Calculated properties

half-Heusler ThNiSn
functional: r2SCAN+rVV10
incompressibility: 109 GPa

Nb4WSi3 [I4/mcm], (111) surface
functional: r2SCAN
surface formation energy: 2.59 J m-2